At the DFT (r2SCAN) level, ScGeV2N2 (space group P63/mmc) shows a largest local moment of 1.29 μB, a magnetisation μ_0M of 0.00 T, an unsigned degree of spin polarisation at E_F of 0.00 % and a min(E_non-FM) − E_FM of -64 meV per magnetic atom.
According to DFT (r2SCAN), Li2V7S8 (space group P-3m1) has a largest local moment of 2.30 μB, a magnetisation μ_0M of 0.00 T and a min(E_non-FM) − E_FM of -297 meV per magnetic atom.